First-principles data

- Rh3B2 (Imma): DFT-PBEsol density of states within about 0.2 eV of the Fermi level 0.502 states/eV per atom
- SnSi2C2 (R3m): rev-vdW-DF2 formation energy 0.29 eV per atom
- 2H-NbS2 (P63/mmc), +1.5% uniaxial strain along [1-100]: rev-vdW-DF2 volume 19.0 Å³ per atom
- Fe10CoPd (C2/m), -1% uniaxial strain along [010]: DFT-PBEsol magnetic moment 2.25 μB per atom
- C4H14Br2CoN2O6 (P21/c), on the lattice of C4H14Cl2CoN2O6: DFT-r2SCAN (remark: doubtful) hole mass (harmonic mean over directions) 6.843 m_e
- WCo2Al (Fm-3m): DFT-r2SCAN density of states within about 0.2 eV of the Fermi level 0.474 states/eV per atom, mean Fermi velocity 3.703 10⁵ m/s, spin polarisation near the Fermi level 85.71 %, largest spin moment on one atom 1.414 μB
- PdGa6 (P4/mmm): SOGGA volume 17.3 Å³ per atom
- Mg3Nb2Se8 (C2/m): r2SCAN-L (remark: doubtful) hole mass (harmonic mean over directions) 1.049 m_e
- UAgSn (P63/mmc): SevenNet-l3i5 (machine-learned potential) volume 21.8 Å³ per atom
- FeCo2Ge (P4/mmm): MACE-MPA-0 (machine-learned potential) volume 11.7 Å³ per atom
- MnPdNi4 (F-43m), spins tetrahedral: DFT-HSE06 density of states within about 0.4 eV of the Fermi level 0.324 states/eV per atom, largest spin moment on one atom 4.264 μB
- MnGe2O5 (P-1): DFT-HSE06 (remark: not the ground state) largest spin moment on one atom 4.605 μB